formula, symmetry, case, method, fractional contribution of the defect's hydrogen atom to the kinetic energy of the mode
4H-SiC, No. 186, "H_i, 4H polytype, charge -1, C3v symmetry, local vibrational mode: the 2nd highest of 2, 2-fold degenerate", DFT (r2SCAN), 0.94